With evGW0@r²SCAN, we obtain for AgAsO3 in R-3, no. 148 a calculated minimum vertical band gap of 2.458 eV.